First-principles data

the aqueous cleavage of the Si-O bond of Si(OH)3-OSiH3 (a cluster model of SiO2) by H3PO4 with H3O⁺, 3 further explicit waters, etchant at 1 mol/L, its parts already together, associative path by r2SCAN-D4/SMD//B3LYP-D4 (remark: this method missed its lab check; the change with temperature is unreliable; a lower path may exist) -> log₁₀(k_TST/s⁻¹) per bond (80 °C, [preassociated etchant] = 1 M) 0.3, log₁₀(k_TST/s⁻¹) per bond (160 °C, [preassociated etchant] = 1 M) 0.5
aqueous oxidation of the Si-Si bond of SiH(OH)-SiH2 in the ring SiH(OH)(SiH2)5 (a cluster model of amorphous silicon) by HO2⁻, 3 further explicit waters, etchant at 1 mol/L, multistep oxidation by LC-ωPBE-D3(BJ)/SMD//B3LYP-D4 (remark: this method missed its lab check; the change with temperature is unreliable) -> common logarithm of the transition-state theory (TST) rate per bond per second in 1 molar etchant at 80 °C 4.7
H3O⁺ attack on SiH(SiH3)F-SiH3 (a molecular model of silicon) in water with hydrolysis of the Si–Si bond, 3 further explicit waters, etchant at 1 mol/L, associative path by LC-ωPBE-D3(BJ)/SMD//B3LYP-D4 (remark: this method missed its lab check; the change with temperature is unreliable; probably too high, as the hydronium must stay beside the bond) -> common logarithm of the transition-state theory (TST) rate per bond per second in 1 molar etchant at 80 °C -13.7, common logarithm of the transition-state theory (TST) rate per bond per second in 1 molar etchant at 160 °C -10.7
the aqueous oxidation of the Si-Si bond of Si(SiH3)(OH)2-SiH3 (a cluster model of silicon) by HO2⁻, 1 further explicit water, etchant at 1 mol/L, multistep oxidation by PBE0-D3(BJ)/SMD//B3LYP-D4 (remark: this method missed its lab check; the change with temperature is unreliable; rough, as its top isn't a saddle; with so few waters the barrier may be far off) -> common logarithm of the transition-state theory (TST) rate per bond per second in 1 molar etchant at 80 °C 8.2
aqueous-phase reaction of H3PO4, aided by H3O⁺, with the silicon nitride model compound Si(OH)3-NHSi(OH)3 to break the Si–N bond, 3 further explicit waters, etchant at 1 mol/L, its parts already together, associative path by LC-ωPBE-D3(BJ)/SMD//B3LYP-D4 (remark: this method missed its lab check; the change with temperature is unreliable; ωB97M-V's Si-N barriers are far below those from measured etch rates) -> log₁₀(k_TST/s⁻¹) per bond (80 °C, [preassociated etchant] = 1 M) 3.3, log₁₀(k_TST/s⁻¹) per bond (160 °C, [preassociated etchant] = 1 M) 2.8
breaking of the Si-Ge bond in a cluster model of SiGe, SiF3-Ge(GeH3)3, on reaction with HF in the aqueous phase, 3 further explicit waters, etchant at 1 mol/L, associative path by ωB97M-V/C-PCM//B3LYP-D4 (remark: this method missed its lab check; the change with temperature is unreliable; B3LYP-D4 and ωB97M-V disagree, so the saddle may be misplaced; a lower path may exist; ωB97M-V's barriers for Ge and SiGe are far above those from measured etch rates) -> common logarithm of the transition-state theory (TST) rate per bond per second in 1 molar etchant at 80 °C -0.6
cleavage of the Si–O bond of Si(OH)F2-OH by F⁻ in water, 3 further explicit waters, etchant at 1 mol/L, associative path by LC-ωPBE-D3(BJ)/SMD//B3LYP-D4 (remark: this method missed its lab check; the change with temperature is unreliable) -> common logarithm of the transition-state theory (TST) rate per bond per second in 1 molar etchant at 80 °C 0.2
Si-Si bond oxidation by H2O2 in water (silicon cluster model Si(OH)3-SiH2F), 3 further explicit waters, etchant at 1 mol/L, multistep oxidation by ωB97M-V/C-PCM//B3LYP-D4 (remark: this method missed its lab check; the change with temperature is unreliable) -> common logarithm of the transition-state theory (TST) rate per bond per second in 1 molar etchant at 80 °C 1.5
the aqueous cleavage of the Si-Si bond of SiH(SiH3)2-SiH3 (a cluster model of silicon) by HF2⁻, 4 further explicit waters, etchant at 1 mol/L, associative path by LC-ωPBE-D3(BJ)/SMD//B3LYP-D4 (remark: this method missed its lab check; the change with temperature is unreliable) -> common logarithm of the transition-state theory (TST) rate per bond per second in 1 molar etchant at 80 °C -8.4
Si-N bond scission by aqueous HF in Si(OH)3-NH2 (a model cluster for Si3N4), 1 further explicit water, etchant at 1 mol/L, associative path by PBE0-D3(BJ)/SMD//B3LYP-D4 (remark: this method missed its lab check; the change with temperature is unreliable; another of the molecules may react from a side branch more easily; ωB97M-V's Si-N barriers are far below those from measured etch rates) -> common logarithm of the transition-state theory (TST) rate per bond per second in 1 molar etchant at 80 °C 7.4
wet-chemical scission of the organosilicate low-k model compound Si(OSiH3)2(OH)–CH3 at its Si–C bond by OH⁻ plus N(CH3)4⁺ in aqueous medium, 3 further explicit waters, etchant at 1 mol/L, its parts already together, associative path by PBE0-D3(BJ)/SMD//B3LYP-D4 (remark: this method missed its lab check; the change with temperature is unreliable; B3LYP-D4 and ωB97M-V disagree, so the saddle may be misplaced) -> log₁₀(k_TST/s⁻¹) per bond (80 °C, [preassociated etchant] = 1 M) -9.0
silicon nitride wet-etch step in which water, aided by H2SO4, cleaves the Si-N bond of the model cluster SiF3-NHSiH3 in aqueous solution, 3 further explicit waters, etchant at 1 mol/L, its parts already together, associative path by ωB97M-V/C-PCM//B3LYP-D4 (remark: this method missed its lab check; the change with temperature is unreliable; rough, as its top isn't a saddle; ωB97M-V's Si-N barriers are far below those from measured etch rates) -> log₁₀(k_TST/s⁻¹) per bond (80 °C, [preassociated etchant] = 1 M) 3.6, log₁₀(k_TST/s⁻¹) per bond (160 °C, [preassociated etchant] = 1 M) 3.4
aqueous SiH(GeH3)2-OH + F⁻ reaction (Si–O cleavage, SiGe cluster model), 3 further explicit waters, etchant at 1 mol/L, associative path by PBE0-D3(BJ)/SMD//B3LYP-D4 (remark: this method missed its lab check; the change with temperature is unreliable; rough, as its top isn't a saddle) -> common logarithm of the transition-state theory (TST) rate per bond per second in 1 molar etchant at 80 °C -2.1
rupture of the Al–O linkage of Al(OH)2(H2O)–OSi(OH)3 (a molecular model of aluminum silicate) on reaction with HF in water, 3 further explicit waters, etchant at 1 mol/L, a path on which the metal first binds the new group by ωB97M-V/C-PCM//B3LYP-D4 (remark: this method missed its lab check; the metal has fewer neighbors than in many solids, so may react far more easily than its film; the metal may hold too few waters; ωB97M-V's barriers on metals are below measured ones; forms with a further bridge, which can be much lower, were left out) -> common logarithm of the transition-state theory (TST) rate per bond per second in 1 molar etchant at 25 °C 4.3
reaction in water in which H2O2, acting with HCl, oxidizes the Ge–Si bond of GeH2(SiH3)-SiH3 (a molecular model of SiGe), 3 further explicit waters, etchant at 1 mol/L, its parts already together, one-step oxidation by LC-ωPBE-D3(BJ)/SMD//B3LYP-D4 (remark: this method missed its lab check; the change with temperature is unreliable; ωB97M-V's barriers for Ge and SiGe are far above those from measured etch rates) -> log₁₀(k_TST/s⁻¹) per bond (80 °C, [preassociated etchant] = 1 M) -10.5
breaking of the Ge-Si bond in a cluster model of SiGe, GeH2(SiH3)-SiH3, on reaction with HF in the aqueous phase, no further explicit waters, etchant at 1 mol/L, direct path with no adduct by LC-ωPBE-D3(BJ)/SMD//B3LYP-D4 (remark: this method missed its lab check; the change with temperature is unreliable; ωB97M-V's barriers for Ge and SiGe are far above those from measured etch rates) -> common logarithm of the transition-state theory (TST) rate per bond per second in 1 molar etchant at 80 °C -17.6